Simulation summary

formula & system & method & remark & thermochemical threshold Eth(0 K) [eV] \\
\hline
gas-phase ion-pair formation e⁻ + NiCp(OH) → Ni(OH)⁺ + Cp⁻ + e⁻ & - & B2GP-PLYP-D3(BJ)//ωB97X-D3(BJ) & not checked against measurements & 10.05 \\
the gas-phase dissociative ionization e⁻ + AlMe(OtBu) → AlMe⁺ + OtBu + 2 e⁻ & - & CCSD(T)//ωB97X-D3(BJ) & not checked against measurements & 11.32 \\
gas-phase dissociative ionization e⁻ + Si(NMe2)3(OiPr) → Si(NMe2)2(OiPr) + NMe2⁺ + 2 e⁻ & - & PBE0-D3(BJ)//ωB97X-D3(BJ) & not checked against measurements; a ground state's spin is unsure; the ion is taken intact, though it has a lower isomer & 12.74 \\
gas-phase dissociative ionization e⁻ + TiF4(SMe2) → TiF4⁺ + Me2S + 2 e⁻ & - & PBE0-D3(BJ)//ωB97X-D3(BJ) & not checked against measurements & 14.85 \\
gas-phase electron–RuH2(CO) collision process yielding the RuH(CO)⁺ fragment ion, a neutral H atom and 2 free electrons & - & PBE0-D3(BJ)//ωB97X-D3(BJ) & not checked against measurements & 10.80 \\
gas-phase dissociative electron attachment e⁻ + SbH2(NMe2) → SbH2⁻ + NMe2 & - & ωB97M-V//ωB97X-D3(BJ) & not checked against measurements & 0.69 \\
the gas-phase dissociative electron attachment e⁻ + SnMe3(vinyl) → SnMe2(vinyl)⁻ + CH3 & - & PBE0-D3(BJ)//ωB97X-D3(BJ) & not checked against measurements & 1.26 \\
gas-phase reaction e + C2H5F → CH3⁺ + CH2F + 2e & parent molecule: fluoroethane & ωB97M-V//ωB97X-D3(BJ) & - & 13.68 \\
the gas-phase dissociative ionization e⁻ + InCl3(OH2) → InCl2(OH2) + Cl⁺ + 2 e⁻ & - & B2GP-PLYP-D3(BJ)//ωB97X-D3(BJ) & not checked against measurements & 16.69 \\
gas-phase dissociative ionization e⁻ + PhCOOH → C7H5O (SMILES O=[C]c1ccccc1) + OH⁺ + 2 e⁻ & parent molecule: benzoic acid & PBE0-D3(BJ)//ωB97X-D3(BJ) & - & 17.57 \\
dissociative attachment (e + Sn(NH2) → NH2⁻ + Sn, gas phase) & - & CCSD(T)//ωB97X-D3(BJ) & not checked against measurements; an atom's spin-orbit lowering may be too small & 2.29 \\
reaction YF2(g) + e⁻ → YF⁻(g) + F(g) & - & B2GP-PLYP-D3(BJ)//ωB97X-D3(BJ) & not checked against measurements & 6.15 \\
gas-phase ion-pair formation e⁻ + FeCp → Fe⁺ + Cp⁻ + e⁻ & - & B2GP-PLYP-D3(BJ)//ωB97X-D3(BJ) & not checked against measurements; a ground state's spin is unsure & 8.41 \\
the gas-phase ion-pair formation e⁻ + C2H5F → CH2FCH2⁺ (rearranged) + H⁻ + e⁻ & parent molecule: fluoroethane & CCSD(T)//ωB97X-D3(BJ) & not checked against measurements & 11.38 \\
gas-phase ion-pair formation e⁻ + Zn(CH2tBu)Cl → ZnCl⁻ + CH2tBu⁺ (rearranged) + e⁻ & - & ωB97M-V//ωB97X-D3(BJ) & not checked against measurements & 7.33 \\
gas-phase dissociative ionization e⁻ + GaMe(O2CH) → Ga(O2CH)⁺ + CH3 + 2 e⁻ & - & CCSD(T)//ωB97X-D3(BJ) & not checked against measurements & 10.38 \\
the gas-phase dissociative ionization e⁻ + N2 → N⁺ + N + 2 e⁻ & parent molecule: nitrogen & r2SCAN-D4//ωB97X-D3(BJ) & - & 24.17 \\
reaction Ge(O)H(g) + e⁻ → GeO⁻(g) + H(g) & - & B2GP-PLYP-D3(BJ)//ωB97X-D3(BJ) & not checked against measurements & 0.23 \\
the gas-phase dissociative electron attachment e⁻ + TiMe4 → TiMe3 + CH3⁻ & - & CCSD(T)//ωB97X-D3(BJ) & not checked against measurements & 2.73 \\
gas-phase ion-pair formation e⁻ + AuMe3(PMe3) → AuMe3⁻ + PMe3⁺ + e⁻ & - & ωB97M-V//ωB97X-D3(BJ) & not checked against measurements & 8.38 \\
gas-phase electron–RuO4 collision process yielding the RuO3⁺ fragment ion, a neutral O atom and 2 free electrons & - & CCSD(T)//ωB97X-D3(BJ) & not checked against measurements; some of this molecule's thresholds have a large triples correction; spin-contaminated & 14.85 \\
gas-phase electron-impact dissociative ionization OsBr + e⁻ → Br⁺ + Os + 2e⁻ & - & ωB97M-V//ωB97X-D3(BJ) & not checked against measurements; includes a large, rough spin-orbit shift & 14.60 \\
the gas-phase dissociative ionization e⁻ + ScCl2(OEt) → ScCl(OEt) + Cl⁺ + 2 e⁻ & - & PBE0-D3(BJ)//ωB97X-D3(BJ) & not checked against measurements & 18.17 \\
the gas-phase dissociative ionization e⁻ + CFBrI → CFBr + I⁺ + 2 e⁻ & - & ωB97M-V//ωB97X-D3(BJ) & not checked against measurements & 11.49 \\